Calculated properties

Q: What does mBEEF give for Ba$_{4}$Ca$_{2}$SnGeTe$_{8}$ (C2/m) (remark: doubtful: it includes the strain energy of another functional's geometry)?
A: The excess enthalpy over a mechanical mixture of P2/m Ba$_{2}$CaSnTe$_{4}$ and P2/m Ba$_{2}$CaGeTe$_{4}$ is 2.188 meV atom⁻¹.